{"compound": "oxygen vacancy (V_O) in amorphous InGaZnO4 quenched at 3 K/ps", "system": "mean over samples", "method": "DD-PBE0 + transition-state theory with r2SCAN prefactors", "remark": "a learned potential made the glass; not checked against measurements", "common logarithm of the defect's diffusion coefficient in cm² s⁻¹, charge state +2, 100 °C": -22.7, "common logarithm of the defect's diffusion coefficient in cm² s⁻¹, charge state +2, 200 °C": -18.1, "common logarithm of the defect's diffusion coefficient in cm² s⁻¹, charge state +2, 300 °C": -15.1, "common logarithm of the defect's diffusion coefficient in cm² s⁻¹, charge state +2, 400 °C": -13.0}